Calculated properties

Q: What does LDA give for intermetallic LaHfRh2 (No. 123)?
A: The volume per atom is 18.7 Å³ per atom.